Simulation summary

amorphous In2O3, mean spectrum of 8 random O atoms, defect-free, quenched sample 5, 1 eV broadening, energy scale calibrated to ZnO's measured peak
functional: r²SCAN with half a core hole
remark: not checked against measurements; a learned potential made the glass
O K-edge XAS peak cross-section (1st of 2 peaks): 1.13 Mb
O K-edge XAS peak cross-section (peak 2 of 2): 0.82 Mb